First-principles data

Compound  Space group  Functional  Result
CaGa2MgPd  No. 44  r2SCAN  states at the Fermi level per eV per atom of its element (Ca 3d) 0.54; states at the Fermi level per eV per atom of its element (Pd 4d) 0.22; states at the Fermi level per eV per atom of its element (Ga 4s) 0.057; states at the Fermi level per eV per atom of its element (Ga 4p) 0.69
AsBaH  No. 11  HSE06  calculated least direct gap 1.26 eV; calculated band gap with spin-orbit coupling 1.02 eV; calculated least direct gap with spin-orbit coupling 1.14 eV